DFT results

At the r2SCAN with the coupling to phonons level, monoclinic MoNb3S8 (Pm) shows a r2SCAN Sommerfeld coefficient of 35.87 mJ/(mol K²).

At the r2SCAN with the coupling to phonons level, hexagonal GaNbScC (P63mc) shows a r2SCAN Sommerfeld coefficient of 3.44 mJ/(mol K²).

According to r2SCAN with the coupling to phonons, tetragonal PtBaGe3 (I4mm) has a r2SCAN Sommerfeld coefficient of 4.92 mJ/(mol K²).

At the r2SCAN with the coupling to phonons level, orthorhombic MoYN2 (Pnma) shows a r2SCAN Sommerfeld coefficient of 0.73 mJ/(mol K²).